Computed values

* Au5SbSi (P4/mmm): DFT-r2SCAN (remark: doubtful) density of states within about 0.4 eV of the Fermi level 0.271 states/eV per atom
* LaAuZn2Ge (I4mm), Pt substituting for Au, 1 in 5: rMS-RPBEl density of states within about 0.4 eV of the Fermi level 0.383 states/eV per atom
* β-RbCrCl3 (C2/m), (100) surface, 18.0 Å film: AM05 (remark: not the ground state) net magnetic moment 0.80 μB/atom
* Pt3Si(1 0 0) slab (Pnma), 11.0 Å thick layer: DFT-HSE06 density of states within about 0.2 eV of the Fermi level 0.269 states/eV per atom
* NdCoGe2 (Cmcm), (001) surface, 4.1 Å film: SevenNet-l3i5 (machine-learned potential) surface energy 1.03 J/m2
* Bi2MgTe4 (R-3m), 2D sheet, 2 layers thick: r²SCAN+D3(BJ) electron affinity 3.94 eV
* Ir5Mo2Pt (Amm2): revTPSS density of states within about 0.4 eV of the Fermi level 0.780 states/eV per atom
* CdHg2ZnS4 (P3m1): DFT-r2SCAN volume 24.2 Å³/atom
* Li2OS2Sn (P1): MACE-MPA-0+D3(BJ) (machine-learned potential) volume 17.8 Å³/atom
* CaGe2In2 (P-3m1): DFT-PBEsol computed band gap 0.00 eV
* CaZn (P63/mmc): v2-sregTM density of states within about 0.4 eV of the Fermi level 0.728 states/eV per atom
* Cs4KLiFe2F12 (R-3m): DFT-PBEsol largest spin moment on one atom 4.005 μB